[r2SCAN+rVV10] triclinic SnGe₂O₅ (P1̄): density = 5.87 g/cm³, energy above competing phases = 52 meV/atom, cohesive energy = 4.98 eV/atom
[r2SCAN+U] ZnFeIn2Ga2O7N (P3m1): density = 6.28 g/cm³, energy above competing phases = 54 meV/atom
[r2SCAN+rVV10] rock-salt MgSe: density = 4.23 g/cm³, cohesive energy = 3.73 eV/atom; vs experimental value: density = 4.2 g/cm³ (rock salt); MgSe (phase not stated): cohesive energy = 662 kJ/mol (heats of formation)
[r2SCAN] triclinic NbAlPtO₆ (P1̄): density = 7.38 g/cm³, energy above competing phases = 15 meV/atom, cohesive energy = 5.89 eV/atom
[r2SCAN+U] tetragonal FeCuYBaO₅ (I4/mmm): density = 6.14 g/cm³, energy above competing phases = 7 meV/atom
[r2SCAN+rVV10] triclinic WLaO₅ (P1̄): density = 7.38 g/cm³, energy above competing phases = 74 meV/atom, cohesive energy = 6.63 eV/atom
[r2SCAN] Co3C (Pnma): density = 8.69 g/cm³, energy above competing phases = 234 meV/atom, cohesive energy = 5.21 eV/atom, states at Fermi level = 0.82 per eV per atom; vs experimental value: density = 8.07 g/cm³ (X-ray density)
[r2SCAN+U] orthorhombic Cr₂Mn₂CuAgO₈ (Imm2): density = 5.62 g/cm³, energy above competing phases = 53 meV/atom
[r2SCAN+rVV10] tetragonal Sn₃TiO₅ (I4/mmm): density = 5.33 g/cm³, energy above competing phases = 266 meV/atom, cohesive energy = 5.12 eV/atom
[r2SCAN] orthorhombic Fe₄BiTlO₉ (Pmc2₁): density = 6.51 g/cm³, energy above competing phases = 76 meV/atom, cohesive energy = 4.63 eV/atom
[r2SCAN] monoclinic RuSr₃O₅ (C2/c): density = 5.64 g/cm³, energy above competing phases = 29 meV/atom, cohesive energy = 5.34 eV/atom
[r2SCAN] orthorhombic Cr₂Si (Pnma): density = 5.50 g/cm³, energy above competing phases = 87 meV/atom, cohesive energy = 3.99 eV/atom, states at Fermi level = 0.50 per eV per atom
[r2SCAN] rhombohedral Ni₃FeGe₄ (R3): density = 8.54 g/cm³, energy above competing phases = 160 meV/atom, cohesive energy = 4.32 eV/atom, states at Fermi level = 0.29 per eV per atom
[r2SCAN+rVV10] orthorhombic Cr₂Te₂S (Pbcn): density = 6.01 g/cm³, energy above competing phases = 59 meV/atom, cohesive energy = 3.71 eV/atom, states at Fermi level = 0.05 per eV per atom
[r2SCAN+rVV10] ZrSn2O6 (R-3m): density = 6.57 g/cm³, energy above competing phases = 243 meV/atom, cohesive energy = 5.66 eV/atom
[r2SCAN+U+rVV10] monoclinic InCoTeO₅ (P2₁/m): density = 5.82 g/cm³, energy above competing phases = 95 meV/atom